[r2SCAN] K2PtN4O8Cl2 (space group P2_1/c): bulk modulus = 16 GPa
[r2SCAN+rVV10] C20H16N2O8 (space group P-1): energy above hull = 232 meV/atom, cohesive energy = 5.21 eV/atom, density = 1.59 g/cm³
[r2SCAN] SnCuLa2 (space group P2_1/m): formation energy = -0.54 eV per atom
[r2SCAN] AlRu6Si5 (space group Immm) (remark: metallic, and in good metals electrons carry most of the heat): bulk over shear modulus = 2.31, longitudinal sound speed = 7.06 km/s, transverse sound speed = 3.70 km/s, mean sound speed = 4.14 km/s, Debye temperature = 532 K, minimum lattice thermal conductivity = 1.5 W/(m K)